First-principles data

DFT-PBEsol run on NiPtO2(11-20) surface (R-3m, rhombohedral), 7.1 Å film (remark: not the ground state) finished: average DOS within approximately ±0.2 eV of the Fermi level = 0.555 states/eV per atom, maximum local spin moment = 0.964 μB
r²SCAN+SOC run on RhCu4Zn5 (P4/mmm), (110) surface, 8.3 Å film finished: average DOS within approximately ±0.2 eV of the Fermi level = 0.378 states/eV per atom
DFT-PBEsol run on Pd6SiSb2 (P-62m), (10-10) surface, 12.1 Å film finished: average DOS within approximately ±0.2 eV of the Fermi level = 0.220 states/eV per atom
DFT-r2SCAN run on CoNi4 (I4/m), (001) surface, 5.2 Å film finished: average DOS within approximately ±0.2 eV of the Fermi level = 1.144 states/eV per atom, spin polarization near E_F = -75.22 %, maximum local spin moment = 2.161 μB